Simulation summary

Crystal	Space group	Functional	Remark	Formation energy from the elements [eV per atom]
trigonal CdPbSe2	P3m1	HSE	-	-0.58
C26H12Se8	P-1	mBEEF	doubtful: it includes the strain energy of another functional's geometry	0.18
orthorhombic Sc2YGe4	Immm	PET-OMAD-S (machine-learned potential)	-	-0.78
hexagonal Zn3Pt2Y	P6/mmm	GGA-PBEsol	-	-0.73